Crystal; Case; Functional; Remark; Result
amorphous InGaZnO4 of low density (5.53 g/cm³); O atom (bonded to 2 In and 1 Ga at 1.91 to 2.13 Å), defect-free, quenched sample 6; r2SCAN meta-GGA; "such values missed their lab check; a learned potential made the glass"; "¹⁷O quadrupole coupling C_Q (eQV_zz/h) 4.78 MHz; EFG asymmetry parameter η 0.15"
amorphous In-Ga oxide (In:Ga = 1:1); "In atom (bonded to 5 O; 3.20 Å from the defect) at interstitial H (charge -1; as H on metal; nearest metals Ga at 1.6 Å, Ga at 2.0 Å, Ga at 2.8 Å, In at 3.2 Å and In at 3.2 Å)"; r2SCAN meta-GGA; "such values missed their lab check, which had only other elements; a learned potential made the glass; usually not the lowest form at this charge"; "¹¹⁵In quadrupolar coupling constant C_Q -253 MHz; EFG asymmetry parameter η 0.06"